SbTe₂F₆ (space group P1̄, triclinic) | r²SCAN+rVV10 | density: 4.90 g/cm³ | energy above competing phases: 54 meV/atom | cohesive energy: 3.47 eV/atom
Mg₅Au₂ (space group P6₃/mmc, hexagonal) | DFT-r2SCAN | density: 6.18 g/cm³ | energy above competing phases: 13 meV/atom | cohesive energy: 2.65 eV/atom | states at Fermi level: 0.35 per eV per atom
Sn₅Te₆ (space group R3̄m, rhombohedral) | DFT-HSE06 | density: 6.34 g/cm³ | energy above competing phases: 12 meV/atom
M-type LuTaO₄ (space group C2/c, monoclinic) | DFT-r2SCAN | density: 9.82 g/cm³ | energy above competing phases: -60 meV/atom | cohesive energy: 7.46 eV/atom; vs observed: LuTaO4 (phase not stated): density = 9.75 g/cm³
CoRh₃Al₁₀ (space group P6₃/mmc, hexagonal) | DFT-r2SCAN | density: 5.17 g/cm³ | energy above competing phases: -17 meV/atom | cohesive energy: 4.79 eV/atom | states at Fermi level: 0.10 per eV per atom
Ba₁₂Al₁₄O₃₃ (space group I4̄, tetragonal) | DFT-r2SCAN | density: 4.18 g/cm³ | energy above competing phases: 47 meV/atom | cohesive energy: 6.06 eV/atom
CuAlTeS (space group Cc, monoclinic) | r²SCAN+rVV10 | density: 4.68 g/cm³ | energy above competing phases: 43 meV/atom | cohesive energy: 4.00 eV/atom
Bi₃PdTa₁₂O₃₆ (space group P1, triclinic) | HSEsol | density: 8.84 g/cm³ | energy above competing phases: 58 meV/atom
Ge2Te3 (space group C2/c) | r²SCAN+rVV10 | density: 5.31 g/cm³ | energy above competing phases: 18 meV/atom | cohesive energy: 3.15 eV/atom
La₁₀Sn₄O₃ (space group I4/mmm, tetragonal) | DFT-r2SCAN | density: 6.80 g/cm³ | energy above competing phases: 23 meV/atom | cohesive energy: 5.17 eV/atom | states at Fermi level: 0.87 per eV per atom
Rb₁₈La₅TiSb₁₂O₃₆ (space group Cm, monoclinic) | DFT-HSE06 | density: 4.64 g/cm³ | energy above competing phases: 34 meV/atom
Cu16Fe8RhSi7Se32 (space group C2) | DFT-r2SCAN | density: 5.29 g/cm³ | energy above competing phases: 57 meV/atom | cohesive energy: 3.77 eV/atom | states at Fermi level: 0.00 per eV per atom
Ti₆₃Fe (space group Fmm2, orthorhombic) | DFT-r2SCAN | density: 4.63 g/cm³ | energy above competing phases: 37 meV/atom | cohesive energy: 4.66 eV/atom | states at Fermi level: 0.83 per eV per atom
Y₂N (space group P3̄m1, trigonal), NM calculation | r²SCAN+D4 | density: 5.03 g/cm³ | states at Fermi level: 1.041 per eV per atom
FePt₂Cu (space group P4/mmm, tetragonal) | DFT-r2SCAN | density: 15.46 g/cm³ | energy above competing phases: 21 meV/atom | cohesive energy: 5.29 eV/atom | states at Fermi level: 0.29 per eV per atom; vs observed: density = 14.9 g/cm³ (tulameenite)
palmierite-type Ba₃(PO₄)₂ | DFT-r2SCAN | density: 5.22 g/cm³ | cohesive energy: 5.89 eV/atom; vs observed: density = 5.25 g/cm³